Formula, Symmetry, Method, Result
Pt3IrBa2Sb4, P-4m2, DFT (r2SCAN), unscreened intraband plasma energy 4.10 eV; unscreened plasma energy (minimum over polarisation directions) 1.86 eV; lowest plasmon frequency 12.52 eV; plasmonic quality factor −ε1/ε2 at 633 nm 0.20; absorptance averaged over the solar spectrum in the opaque limit 46 %; visible light transmittance of a 10 nm film 38 %
NiTaP, Pnma, DFT (r2SCAN), unscreened intraband plasma energy 2.41 eV; unscreened plasma energy (minimum over polarisation directions) 2.30 eV; lowest plasmon frequency 22.95 eV; absorptance averaged over the solar spectrum in the opaque limit 46 %; visible light transmittance of a 10 nm film 25 %; width of the photon-energy range with hyperbolic dispersion 0.00 eV
TiV2Co, Immm, DFT (r2SCAN), unscreened intraband plasma energy 4.67 eV; unscreened plasma energy (minimum over polarisation directions) 3.98 eV; lowest plasmon frequency 10.20 eV; absorptance averaged over the solar spectrum in the opaque limit 39 %; visible light transmittance of a 10 nm film 15 %; width of the photon-energy range with hyperbolic dispersion 0.00 eV
NdMgNi4, F-43m, DFT (r2SCAN), "unscreened intraband plasma energy 3.33 eV; lowest plasmon frequency 10.81 eV; plasmonic quality factor −ε1/ε2 at 633 nm 0.57; absorptance averaged over the solar spectrum in the opaque limit 38 %; visible light transmittance of a 10 nm film 28 %; mean ε2 over 800–2500 nm (interband only, no Drude term) 50"
Pt8ZnB2, C2/m, DFT (r2SCAN), unscreened intraband plasma energy 4.05 eV; unscreened plasma energy (minimum over polarisation directions) 3.81 eV; lowest plasmon frequency 23.76 eV; plasmonic quality factor −ε1/ε2 at 633 nm 0.32; absorptance averaged over the solar spectrum in the opaque limit 37 %; visible light transmittance of a 10 nm film 25 %
NiTaS5, Cmcm, r2SCAN+rVV10, unscreened intraband plasma energy 2.86 eV; unscreened plasma energy (minimum over polarisation directions) 0.81 eV; lowest plasmon frequency 6.61 eV; absorptance averaged over the solar spectrum in the opaque limit 54 %; visible light transmittance of a 10 nm film 34 %; width of the photon-energy range with hyperbolic dispersion 0.74 eV
Cu5Pd4Ge, P-1, DFT (r2SCAN), unscreened intraband plasma energy 5.26 eV; unscreened plasma energy (minimum over polarisation directions) 4.30 eV; plasmonic quality factor −ε1/ε2 at 633 nm 0.52; absorptance averaged over the solar spectrum in the opaque limit 34 %; visible light transmittance of a 10 nm film 26 %; width of the photon-energy range with hyperbolic dispersion 0.00 eV
Sr2Au4GaSn3, P-4m2, DFT (r2SCAN), unscreened intraband plasma energy 5.36 eV; unscreened plasma energy (minimum over polarisation directions) 4.87 eV; lowest plasmon frequency 11.93 eV; plasmonic quality factor −ε1/ε2 at 633 nm 0.43; absorptance averaged over the solar spectrum in the opaque limit 36 %; visible light transmittance of a 10 nm film 32 %